Σ9 [11̄0] (552)//(1̄1̄2) asymmetrical tilt boundary in FCC Cu by RPBE (remark: the same calculation in r2SCAN missed its lab check; may depend on the cell's size) -> grain boundary energy 0.676 J/m²